Calculated properties

AgCoNiAl<sub>3</sub>(11-20) (space group P3m1, trigonal), thickness t = 8.4 Å / DFT-PBE / density of states within about 0.2 eV of the Fermi level: 0.606 states/eV per atom
SnPS<sub>3</sub> (space group R-3, rhombohedral), isolated sheet, 1 layer thick / HSE06@PBE / electron affinity: 3.83 eV
ScAl<sub>3</sub>N<sub>4</sub> (space group P3m1, trigonal), lead incorporated on the aluminum sublattice (Pb<sub>Al</sub>) (site 1 of 3), sublattice concentration 1/12 / DFT-r2SCAN (remark: doubtful: the moment doesn't fit the electron count, so bands are partly filled on this k-mesh) / net spin moment of the cell: 0.875 μB / largest spin moment on one atom: 0.145 μB
Mo<sub>4</sub>SeTe<sub>7</sub> (space group Pm, monoclinic), neutral vacant tellurium site (Va<sub>Te</sub>) (site 7 of 7), 24-atom supercell, elemental reference states / PET-OMAD-S (machine-learned potential) (remark: doubtful: it includes the strain energy of another functional's geometry) / defect formation energy: 2.90 eV
InAlPAs (space group P3m1, trigonal), neutral aluminum-on-indium antisite (Al<sub>In</sub>) (site 3 of 3), supercell of 36 atoms / HSE06@PBE / computed widest gap near the Fermi level: 1.683 eV / computed gap between filled and empty levels: 1.683 eV
NbWC<sub>2</sub> (space group P4/mmm, tetragonal) / DFT-PBEsol / volume: 10.6 Å³/atom
HfTa<sub>2</sub>C<sub>3</sub>(001) (space group Cmcm, orthorhombic), thickness t = 9.0 Å / rev-vdW-DF2 / work function: 3.70 eV
AlBNSb (space group P3m1) / DFT-r2SCAN / computed band gap: 0.00 eV